Calculated properties

Hf2SiGe3N8 (#12); r2SCAN meta-GGA; mean Si–neighbor distance (6 nearest neighbors) 1.983 Å; mean Hf–neighbor distance (6 nearest neighbors) 2.131 Å
Mn4Fe2Si5Ge (#44); r2SCAN meta-GGA; mean Si–neighbor distance (6 nearest neighbors) 2.438 Å